| Compound | Case | Theory | Remark | Hf 4f7/2 core ionization energy (relative to the vacuum level of the surface with no adsorbate, calibrated using one experimental peak) [eV] |
|---|---|---|---|---|
| clean monoclinic HfO₂(001) slab | surface Hf atom (bonded to 5 O, and to Cl of the adsorbate; 0.9 Å below the adsorbate-free surface's top heavy atom) beside intact adsorbed Si2Cl6, coverage 0.95 per nm² | r2SCAN ΔSCF on r2SCAN+rVV10 geometries | its lab check passed, but had no case like this; the surface is metastable, as it has a lower form; its calibration, in a metal, may not carry over; at best metastable, as a reacted form is lower; less sure for a transition metal in a compound | 22.27 |